{"compound": "V2Rh3(001) surface", "space_group": "Immm, orthorhombic", "system": "13.7 Å film", "method": "DFT-PBEsol", "surface energy [J/m2]": 2.46}
{"compound": "RbLi2F3", "space_group": "I4/mmm", "system": "neutral Li vacancy, 30-atom cell, from the pure elements", "method": "DFT-r2SCAN", "ΔEf [eV]": 6.85}
{"compound": "Ti2TaCo3", "space_group": "P4/mmm, tetragonal", "system": "Nb_Ti defect, 1 in 8", "method": "DFT-PBEsol", "density of states within about 0.4 eV of the Fermi energy [states/eV per atom]": 1.104}
{"compound": "Cd4FeOTe4", "space_group": "I-4, tetragonal", "method": "SCAN+rVV10", "net magnetization [μ_B/atom]": 0.40}